Σ5(210) grain boundary in gold with segregated yttrium
functional: GGA-PBE
boundary energy: 0.007 J/m²
work of separation: 1.57 J/m²
segregation energy: -0.909 eV per solute
segregation energy of the least bound solute: -0.909 eV

cubic Ba₂PbHfO₆ (Fm3̄m, no. 225)
functional: r²SCAN
density: 8.30 g/cm³
energy above competing phases: 0 meV/atom
cohesive energy: 5.81 eV/atom

trigonal Ni₂Ga₂Si (P3̄m1, no. 164)
functional: r²SCAN
volume: 13 Å³/atom

LiCaPt2Al2 (P-3m1)
functional: r²SCAN+rVV10
formation energy: -0.9 eV/atom

trigonal calcium iodide (P3̄m1, no. 164), (0001) face
functional: rev-vdW-DF2
ionization potential: 6.8 eV

ω-phase FeCu₂Al₇
functional: r²SCAN
density: 4.29 g/cm³
energy above competing phases: 9 meV/atom
cohesive energy: 3.97 eV/atom
states at Fermi level: 0.24 per eV per atom
measured: density = 4.3 g/cm³ (tetragonal, β(FeCu))

orthorhombic Y₃Cu₄Ge₄ (Immm, no. 71)
functional: r²SCAN
formation energy: -0.7 eV/atom

ZnSe with 10% ZnS, doped with 10^16 cm⁻³ N, grown at 1000 °C with anion share 0.4
functional: HSE (33% exact exchange) defect energies in mass action
log10 of the holes per cm³: 15.98
log10 of the compensating charge per cm³: 13.66

rhombohedral Zr₃Pb₂C₂ (R3̄m, no. 166)
functional: r²SCAN+rVV10
magnetic moment: 0.0 μB/atom

monoclinic TiMoRu₂P₂ (P2₁/m, no. 11), (100) face
functional: PET-MAD
adsorption energy of whole N2 by a learned potential, which relaxed the structures: -1.23 eV

orthorhombic Y₂MgNiCd (Cmcm, no. 63)
functional: r²SCAN
density: 5.34 g/cm³
energy above competing phases: 59 meV/atom
cohesive energy: 3.41 eV/atom
states at Fermi level: 0.44 per eV per atom

trigonal Ti₂Pb₂O (P3̄m1, no. 164)
functional: r²SCAN
formation energy: -1.0 eV/atom

monoclinic Na₂In₂SnO₆ (C2/m, no. 12)
functional: r²SCAN+rVV10
density: 5.59 g/cm³
energy above competing phases: 48 meV/atom
cohesive energy: 4.46 eV/atom

RbAu5 (P6/mmm)
functional: r²SCAN
density: 13.49 g/cm³
energy above competing phases: -43 meV/atom
cohesive energy: 3.19 eV/atom
states at Fermi level: 0.22 per eV per atom

Si: the Si(001) surface with 4 Ge added, structure 270fe0
functional: r²SCAN
energy from the start: -0.51 eV

2H β-gallium selenide
functional: HSE06+D3
formation energy: -0.7 eV/atom
measured: GaSe (phase not stated): formation enthalpy = -35 kcal/mol (298 K, combustion calorimetry)